Simulation summary

With r²SCAN+rVV10, we obtain for a film of trigonal Ge2As2Te5(0001) on cubic GaAs(111)A, coincidence cell 2 an ideal work of separation of 0.445 J/m^2, a minimum distance across the interface d_min of 2.97 Å and a dipole-induced potential shift at the interface of -0.292 eV.

Calculations on Ia-3 Gd2O3(110) on Pm-3m TlCl(110) with r²SCAN+rVV10 with HSE06 band edges (remark: 4f levels left out) yield a hole barrier from Gd2O3 into TlCl of -1.08 eV and an electron barrier from TlCl into Gd2O3 of 2.05 eV.

With HSE06 with r²SCAN's spin-orbit shift, we obtain for a vertical BiITe/In2Se3-up heterostructure of monolayers a calculated bandgap of In2Se3-up of 1.50 eV and a calculated bandgap of BiITe of 1.17 eV.

With HSE06+SOC, we obtain for the Al0.5In0.5P/Cd0.125Zn0.875Se heterojunction on GaAs(110) (remark: this method failed a lab check: barrier for electrons) an electron barrier from Al0.5In0.5P into Cd0.125Zn0.875Se of -0.205 eV.